Calculated properties

At the HISS level, a (10-10) slab of InAl2P2As (P63mc) (3.5 Å thick layer) shows a calculated E_gap of 2.91 eV.
At the DFT-HSE06 level, W2NiCuAl4 (Pmmm) shows a calculated E_gap of 0.00 eV.
At the PBEsol+DMFT level, the (100) surface of HfNbAu (P4/nmm) (6.8 Å film) shows a calculated E_gap of 0.00 eV.
At the M08-SO level, Cs2AgCoI2Cl4 (C2/m) shows a calculated E_gap of 4.55 eV.